r2SCAN+rVV10 gives BaHfN$_2$ (P4/nmm, no. 129) a formation energy of -1.64 eV atom⁻¹.
r²SCAN predicts that the (112) Cd$_2$Pb$_3$Bi surface (I4$_1$/amd, no. 141) has a surface energy of 0.35 J/m2.
r²SCAN gives LiBeGaAs$_2$ (P$\bar{4}$m2, no. 115) a bulk modulus B$_0$ of 69 GPa.
r2SCAN+rVV10 predicts that TaCu$_3$Po$_4$ (P$\bar{4}$3m, no. 215) has a bulk modulus B$_0$ of 36 GPa.
r²SCAN gives Cs$_2$RbTeF (Imma, no. 74) a density ρ of 4.36 g/cm³, an energy above the lowest-energy combination of other phases of 7 meV atom⁻¹ and a cohesive energy of 2.96 eV atom⁻¹.
r²SCAN predicts that the (20-1) surface of K2TaMo5Te6 (Pm) has a surface energy of 0.19 J/m2.
r2SCAN+U gives MnV$_2$O$_7$ (C2/c, no. 15) a shear modulus μ of 82 GPa and a modulus of elasticity in tension of 202 GPa.
r²SCAN gives MgTe2O5 (Pbcn) a formation energy of -1.60 eV atom⁻¹.
r²SCAN gives Fe$_4$BSb$_2$ (I4/mcm, no. 140) a shear modulus μ of 28 GPa and a modulus of elasticity in tension of 76 GPa.
r²SCAN gives CuBS$_2$ (Pmc2$_1$, no. 26) an average volume per atom of 14.1 Å³ per atom.
r²SCAN gives Sc$_4$Ag$_2$GaAl (P4/mmm, no. 123) a density ρ of 5.19 g/cm³, an energy above the lowest-energy combination of other phases of 10 meV atom⁻¹, a cohesive energy of 3.97 eV atom⁻¹ and a total DOS at the Fermi energy of 0.56 per eV per atom.
r2SCAN+rVV10 predicts that WOTe$_7$Cl$_5$ (Pcca, no. 54) has a density ρ of 5.11 g/cm³, an energy above the lowest-energy combination of other phases of 8 meV atom⁻¹ and a cohesive energy of 3.21 eV atom⁻¹.